Calculated properties

At the r²SCAN on HSE06 geometries level, the H-H pair (H_{i}–H_{i}) in baddeleyite (ZrO2) (charge -1, spin 1/2, about C1 symmetry, nucleus: Zr with 7 O at 2.06 to 2.28 Å, 3.32 Å from the atom with the most spin) (remark: not checked against measurements; this charge is never the stable one) shows a ⁹¹Zr quadrupole coupling constant C_Q of -21.7 MHz. At the PBEsol on HSE06 geometries level, Sb on Hf's site in HfZrO4 [Pc] (polar orthorhombic phase, Hf and Zr in alternate (001) planes, charge -2, spin 1/2, about C1 symmetry, nucleus: Zr with 7 O at 2.08 to 2.29 Å, 3.33 Å from the atom with the most spin) (remark: not checked against measurements; this charge is never the stable one; a lower, rearranged state exists) shows a ⁹¹Zr quadrupole coupling constant C_Q of 23.4 MHz.